Calculated properties

N at the (21-31) twin boundary in hcp Ru, most stable interstitial site, one solute atom per 0.93 nm² by DFT-r2SCAN (remark: this method missed its lab check) -> solute trapping energy relative to an interstitial site in bulk Ru, negative if trapped -1.70 eV